According to HSE06 ΔSCF on r²SCAN geometries, an O atom (neighbours Ga at 1.85 Å (which has 5 O), Ga at 1.87 Å (4 O), In at 2.19 Å (5 O)) in a-InGaZnO<sub>4</sub> at a low density of 5.53 g/cm³ (defect-free, quenched sample 5) (remark: not checked against measurements; a learned potential made the glass) has an O 1s core-level shift (CLS) from the mean O binding energy in the pristine film of -0.18 eV.